DFT results

Calculations on C6H8As2 in #14 (under 2 GPa) with HLE17 yield a hole eff. mass (directional harmonic avg.) of 0.447 m0.
Calculations on Sn4S6SeTe in P3m1 with HSE06 (remark: doubtful: it includes the strain energy of another functional's geometry) yield a formation enthalpy of -0.3 eV atom⁻¹.
With BEEF-vdW, we obtain for LaPdInGa2 in #44 a formation enthalpy of -0.6 eV atom⁻¹.
With r²SCAN, we obtain for La2Zn5Al3 in #115 (under 1.5 GPa) a cell volume per atom of 20 Å3/atom.